Computed values

* BeHg3S4 (space group #121): r2SCAN meta-GGA formation energy per atom -0.46 eV/atom
* rock-salt HfC (space group Fm-3m): HSE06 hybrid DFT (remark: doubtful: it includes the strain energy of another functional's geometry) formation energy per atom -1.10 eV/atom [measured: formation enthalpy = -209.6 kJ/mol]
* Pb4CGe3 (space group #115): r2SCAN+rVV10+SOC cell volume per atom 27.7 A^3/atom
* TaIr2Cu (space group #139): PET-MAD-S 1.6 (machine-learned potential) compression modulus 233 GPa
* Hg3Se2Te (space group #156): GGA-PBEsol formation energy per atom -0.17 eV/atom
* NiPtPb2 (space group #164): HSE06 hybrid DFT compression modulus 106 GPa
* K2CdZrO4 (space group #82): GGA-PBEsol (remark: without LO-TO splitting) ω_max(Γ) 710 1/cm
* PtGeSe2Te2 (space group P-1): rVV10 DOS near E_F (about ±0.4 eV) 0.427 states/eV per atom, modulus of rigidity (Hill average) 20.40 GPa, E_VRH 53.90 GPa, highest zone-center phonon frequency of the computed cell 180.5 1/cm, ν_H 0.321, longitudinal sound velocity v_l (polycrystalline) 3.207 km/s